Crystal	Case	Theory	Remark	¹⁷O QCC (C_Q) [MHz]
low-density amorphous InGaZnO4 (4.75 g/cm³)	O atom (bonded to 2 In and 2 Zn at 1.96 to 2.32 Å), undefected host, quenched structure no. 3	LAK on r2SCAN geometries	such values missed their lab check; a learned potential made the glass	2.07